First-principles data

GLLB-SC run on GeAs2Te4 (space group R-3m) finished: calculated ΔE_g (smallest vertical gap minus band gap, GLLB-SC) = 0.19 eV